Simulation summary

Task: estimate the HSEsol result for the (110) surface of GaGe2Bi (I-42d) (4.2 Å film).
Answer: computed band gap 0.00 eV

Q: What does AM05 give for InSb-IV (Cmcm)?
A: The density of states within about 0.4 eV of the Fermi energy is 0.349 states/eV per atom.

Q: What does DFT (PBEsol) give for a neutral Sn vacancy in Ni8Sn2Sb (Immm) (33-atom cell)?
A: The density of states within about 0.4 eV of the Fermi energy is 0.969 states/eV per atom.

Q: What does DFT (PBEsol) give for MnRhIrSi (F-43m)?
A: The density of states within about 0.4 eV of the Fermi energy is 0.599 states/eV per atom, the spin polarisation of the electronic states near the Fermi level is -17.44 % and the largest on-site spin moment is 3.618 Bohr magnetons.

Q: What does DFT (r2SCAN) give for the (010) surface of MgCoAs (Pnma) (7.9 Å film)?
A: The specific surface energy is 1.22 J m⁻².

Q: What does DFT (LDA) give for a thin (10-11)-oriented layer of AlP3 (about 10 Å thick, with In for the outermost Al)?
A: The E_vac − E_VBM is 4.29 eV.

Q: What does DFT (PBEsol) give for ordered CaZn0.5Cd0.5As0.25P0.75 (Pm)?
A: The conduction-band effective mass is 0.35 mₑ.

Task: estimate the DFT (PBEsol) result for tellurium-site bismuth (BiTe) (site 4 of 6) in BeHg2Te3 (P3m1) (1 in 24) (remark: doubtful: the moment doesn't fit the electron count, so bands are partly filled on this k-mesh).
Answer: computed HOMO-LUMO energy gap ΔE_HL 0.000 eV

Task: estimate the DFT (r2SCAN) result for neutral interstitial hydrogen (H(i)) in Hf3S4Te2 (P-3m1) (36-atom cell, from the pure elements) (remark: doubtful: it includes the strain energy of another functional's geometry).
Answer: formation energy 1.06 eV

Q: What does DFT (PBEsol) give for a neutral missing niobium atom (VNb) (8-fold site) in hexagonal Nb5Ge3 (32-atom cell, Ge-rich)?
A: The formation energy is 0.84 eV.

Task: estimate the DFT (LDA) result for the (100) surface of ordered Mg0.5Zn0.5O (P-4m2) (8.1 Å film) (remark: doubtful: it includes the strain energy of another functional's geometry).
Answer: specific surface energy 1.41 J m⁻²

Q: What does rev-vdW-DF2 give for a neutral missing indium atom (VIn) (site 1 of 3) in Sc3In5 (Cmmm) (32-atom cell)?
A: The density of states within about 0.4 eV of the Fermi energy is 0.692 states/eV per atom.